Compound; System; Functional; Remark; Result
clean vicinal Si(001)-2×1 with rebonded SB steps; reaction H2O(g) → OH* + H* (dissociative adsorption) at two neighbouring rebonded atoms at a step's foot (bare Si and bare Si), 4.73 nm² cell; HSE06-D3(BJ)//r²SCAN+rVV10; "r2SCAN+rVV10 missed its lab check on barriers; a structure isn't fully relaxed; its electronic state is in doubt; the steps were kept buckled, though a level form with spins is lower in some methods"; barrier for the reverse reaction 1.99 eV
2×1-reconstructed Si0.5Ge0.5(100) surface, one Cl per dimer atom; "etch step (*Ge)(*Si)SiCl2 + HCl(g) → (*Si)SiCl3 + *GeH (HCl breaking the Si-Ge back bond; once the site has reacted with 1 Cl2), 1.22 nm² cell"; r²SCAN+rVV10; "this method missed its lab check on barriers; a lower path may exist; includes the strain of a crowded layer; one random arrangement of the alloy; other bonds change too"; reverse activation barrier, E_a,rev 1.15 eV
α-cristobalite SiO2(101) with 4.9 single silanols per nm²; "reaction O-Mo(NMe2)3* + H2O → O-Mo(NMe2)2(OH)* + HNMe2 (co-reactant's ligand exchange; following O-H* + Mo(NMe2)4 → O-Mo(NMe2)3* + HNMe2; the grafted Mo is bonded to one O of the surface), 1.63 nm² cell"; ωB97M-V//r²SCAN+rVV10 with a CCSD(T) cluster correction; "r2SCAN+rVV10 missed its lab check on barriers; a lower path may exist; a structure isn't fully relaxed"; "barrier for the back reaction of the adsorbed products 0.45 eV; overall energy barrier including desorption (largest rise from any state to a later one) 1.04 eV"
Si dangling-bond centre with three Si neighbours near the interface of SiO2 and Si0.75Ge0.25(001) strained to Si; 0.8 Å into the Si0.75Ge0.25 from interface 2, total charge 0, reaction: Si• + H2 → Si-H + H; RPBE; "one path at one site in one model; the released atom ends up bonded, not free; an end point may not be fully relaxed; the path dips below its end; the same calculation in HSE06 missed its lab check"; "reverse energy barrier 0.86 eV; energy of reaction (final minus initial state) 0.20 eV"
β-Si3N4(0001) with 6.0 OH and 6.0 NH per nm²; "etch step (*N)2SiF2 + HF(g) + NH3(g) → (*N)SiF3 + *NH + NH3(g) (HF breaking the Si-N back bond, with NH3 as the proton's relay; once the site has reacted with 1 HF; the site also has a dative bond to *NH2), 1.50 nm² cell"; HSE06-D3(BJ)//r²SCAN+rVV10; "r2SCAN+rVV10 missed its lab check on barriers; a higher saddle may lie on the way; a lower path may exist; the saddle covers only a later part of the step; the saddle covers only part of the step; the surface is metastable, as it has a lower form"; transition-state energy relative to the adsorbed products 1.37 eV
hydroxylated monoclinic HfO2(-111), with 2.3 terminal OH, 2.3 bridging OH and 2.3 H2O per nm²; etch step *Hf + *OH + HF(g) + HF(g) → *Hf-F + HF(g) + H2O(g) (HF turning OH into H2O, with a second HF as the proton's relay), 1.31 nm² cell; rev-vdW-DF2//r²SCAN+rVV10; "not checked against measurements; a barrierless path may exist; a higher saddle may lie on the way; a lower path may exist; the product is barely a minimum; the saddle covers only a later part of the step; the saddle covers only part of the step"; E_TS − E_products(ads) 0.06 eV